Simulation summary

crystal; case; method; remark; result
W-site Ga in amorphous W₃₉Si₂₃N₃₈; mean over sites; PBEsol on r2SCAN geometries; "not checked against measurements; a learned potential made the glass; some hops don't start from their lowest state; sites were chosen for an easy hop of the host's atom"; solute–vacancy binding energy for an adjacent W vacancy (positive = attraction) 0.22 eV
Ge on W's site in amorphous Ta40W35Si25; mean over sites; RPBE on r2SCAN geometries; "not checked against measurements; a learned potential made the glass; only 1 site gave a value; sites were chosen for an easy hop of the host's atom"; "solute–vacancy binding energy for an adjacent W vacancy (positive = attraction) 0.26 eV; migration barrier into a neighboring W vacancy 1.12 eV; vacancy-hop activation energy relative to W self-diffusion (migration barrier difference minus binding energy) -1.73 eV"
W-site Pd in amorphous W₄N; mean over sites; r2SCAN; "not checked against measurements; a learned potential made the glass; only 2 sites gave a value; sites were chosen for an easy hop of the host's atom"; "solute–vacancy binding energy for an adjacent W vacancy (positive = attraction) 0.15 eV; vacancy-hop activation energy relative to W self-diffusion (migration barrier difference minus binding energy) -0.45 eV"
La on W's site in amorphous W2C; mean over sites; PBEsol on r2SCAN geometries; "not checked against measurements; a learned potential made the glass; some hops differ from the host atom's; only 2 sites gave a value; sites were chosen for an easy hop of the host's atom"; solute–vacancy binding energy for an adjacent W vacancy (positive = attraction) 1.49 eV
W-site P in amorphous W₂N; mean over sites; PBEsol on r2SCAN geometries; "not checked against measurements; a learned potential made the glass; some hops differ from the host atom's; sites were chosen for an easy hop of the host's atom"; solute–vacancy binding energy for an adjacent W vacancy (positive = attraction) 0.16 eV
W-site Bi in amorphous Ni₅₅W₄₅; mean over sites; PBEsol on r2SCAN geometries; "not checked against measurements; a learned potential made the glass; only 1 site gave a value; sites were chosen for an easy hop of the host's atom"; solute–vacancy binding energy for an adjacent W vacancy (positive = attraction) 1.05 eV
W-site Y in amorphous W₂C; mean over sites; r2SCAN; "not checked against measurements; a learned potential made the glass; sites were chosen for an easy hop of the host's atom"; solute–vacancy binding energy for an adjacent W vacancy (positive = attraction) 0.71 eV
Nb on W's site in amorphous W64B20N16; mean over sites; r2SCAN; "not checked against measurements; a learned potential made the glass; sites were chosen for an easy hop of the host's atom"; "solute–vacancy binding energy for an adjacent W vacancy (positive = attraction) 0.46 eV; migration barrier into a neighboring W vacancy 0.53 eV; vacancy-hop activation energy relative to W self-diffusion (migration barrier difference minus binding energy) -0.81 eV"